Simulation summary

## InZr3 (0001) in P63/mmc, film thickness 10.3 Å
HSEsol results
DOS within ~0.2 eV of E_F: 1.163 states/eV per atom

## In2Ti6O (10-10) in P-3m1, film thickness 10.2 Å
r2SCAN results
DOS within ~0.2 eV of E_F: 1.162 states/eV per atom

## Au2RhSc (100) in I4/mmm, film thickness 7.8 Å
HSE06 results
DOS within ~0.2 eV of E_F: 0.327 states/eV per atom

## Cd2SeTe (100) in P4/nmm, film thickness 6.2 Å
vdW-DF3-opt2 results
remark: doubtful
DOS within ~0.2 eV of E_F: 0.397 states/eV per atom

## Co (0001) in P6/mmm, film thickness 8.8 Å
PBEsol results
DOS within ~0.2 eV of E_F: 1.082 states/eV per atom
spin polarization ratio near the Fermi energy: -72.05 %
largest local spin magnetic moment μ_spin: 1.718 μB
orbital magnetic moment μ_L of the most magnetic species: 0.064 μB

## WTaCN (11-20) in P-6m2, film thickness 4.4 Å
r2SCAN results
DOS within ~0.2 eV of E_F: 0.702 states/eV per atom

## TiMo2, (110) film, about 11 Å thick
PBEsol results
DOS within ~0.2 eV of E_F: 0.944 states/eV per atom

## Sc4FeGa in C2/c, (110) surface, 12.5 Å film
r2SCAN results
DOS within ~0.2 eV of E_F: 0.991 states/eV per atom